DFT results

We ran HSE06 on r2SCAN geometries on an O atom (neighbours Ga at 1.86 Å (which has 4 O), Ga at 1.91 Å (5 O), In at 2.14 Å (5 O); 2.58 Å from the defect) at interstitial H (charge -1; as H on metal; nearest metals In at 1.8 Å, Ga at 2.1 Å, In at 2.3 Å, Ga at 3.3 Å and In at 3.4 Å) in amorphous indium-gallium oxide (1:1 In:Ga) (remark: such values missed their lab check; a learned potential made the glass; usually not the lowest form at this charge) and found that its ¹⁷O NMR quadrupolar coupling parameter C_Q is -3.89 MHz and its electric-field-gradient (EFG) asymmetry η is 0.61.
When a Zn atom (with a share of the trapped electrons; neighbours O at 2.00, 2.01 and 2.04 Å; nearest metal Ga at 2.36 Å; 4.55 Å from the defect) at interstitial H (charge -1; as a hydroxyl; nearest metals Ga at 2.3 Å, Ga at 2.5 Å, Ga at 2.6 Å, Zn at 3.1 Å and Zn at 3.1 Å) in amorphous Ga-Zn oxide (Ga:Zn = 1:2) is calculated with HSE06 on r2SCAN geometries (remark: such values missed their lab check; a learned potential made the glass; metals trap two of the electrons, and in HSE06 such forms are almost never as stable as charge +1), the ⁶⁷Zn NQCC (C_Q) is -25.9 MHz and the electric-field-gradient (EFG) asymmetry η is 0.49.
We ran RPBE//r2SCAN+rVV10 on the etch step (*Ge)2(*GeCl)GeCl + H2O(g) + H2O(g) → (*Ge)2(*GeCl)Ge(OH) + HCl(g) + H2O(g) (H2O replacing Cl, with a second H2O as the proton's relay) on (2×1) Ge(100) with one chlorine atom chemisorbed on each atom of the surface dimers (cell area 1.28 nm²) (remark: not checked against measurements) and found that its ΔE<sub>ads</sub> of the co-adsorbed reactant pair (negative if favorable) is 0.20 eV, its overall reaction energy (isolated reactants to isolated products) is 0.44 eV, its E(adsorbed products) − E(separated reactants) is 0.27 eV and its combined desorption energy of the two volatile products is 0.17 eV.
We ran r2SCAN on HSE06 geometries on a vacancy–fluorine defect pair (V<sub>O</sub>–F<sub>O</sub>) in baddeleyite-type HfO<sub>2</sub> (charge 0, spin 1/2, on the O site with 4 Hf at a mean 2.20 Å and the O site with 3 Hf at a mean 2.08 Å, about C1 symmetry, nucleus: Hf with 5 O at 2.09 to 2.22 Å and 1 F at 2.21 Å, with the most spin) and found that its atomic spin population (Voronoi partitioning) is 0.330 electrons.
When an O atom (bonded to 2 In and 1 Zn; to 3 In without the defect; 1.48 Å from the defect) at interstitial H (charge -1; as a hydroxyl; nearest metals Zn at 2.5 Å, In at 2.6 Å, In at 2.7 Å, Zn at 2.8 Å and In at 2.8 Å) in amorphous In-Zn oxide (In:Zn = 1:1) is calculated with HSE06 on r2SCAN geometries (remark: such values missed their lab check; a learned potential made the glass; it may ionize in a larger cell; metals trap two of the electrons, and in HSE06 such forms are almost never as stable as charge +1; includes a lasting rearrangement of the glass), the ¹⁷O NMR quadrupolar coupling parameter C_Q is 4.03 MHz.
When oxygen vacancy near the a-SiO<sub>2</sub>/a-InGaZnO<sub>4</sub> interface (3.1 Å into the amorphous InGaZnO4 from interface 2, total charge 0, reaction: the O vacancy + H2 → 2 H on its cations) is calculated with r2SCAN+rVV10 (remark: one path at one site in one model; an end point may not be fully relaxed; more than one step, with one saddle converged; the path dips below its start; the reactants have a lower arrangement; not checked against measurements), the ΔE‡ (forward) is 0.15 eV.
When an O atom (bonded to 1 In, 1 Ga and 2 Zn; 3.02 Å from the defect) at an O vacancy (charge 0; the missing O was bonded to 1 Ga and 3 Zn; nearest metals Ga at 1.5 Å, Zn at 1.5 Å, Zn at 2.6 Å, Zn at 2.7 Å and Ga at 3.6 Å) in amorphous InGaZnO4 is calculated with LAK on r2SCAN geometries (remark: such values missed their lab check; a learned potential made the glass), the ¹⁷O NMR quadrupolar coupling parameter C_Q is 2.99 MHz.
We ran DFT-r2SCAN on the ruthenium silicide RuSi (Pm-3m, cubic) (under uniaxial tension along [111], all other stress components relaxed) and found that its lateral strain ε<sub>lat</sub> parallel to [1-10] at 1% axial extension is -0.4 %, its lateral strain ε<sub>lat</sub> parallel to [1-10] at 2.5% axial extension is -0.8 %, its lateral strain ε<sub>lat</sub> parallel to [1-10] at 5% axial extension is -1.6 % and its lateral strain ε<sub>lat</sub> parallel to [1-10] at 7.5% axial extension is -2.2 %.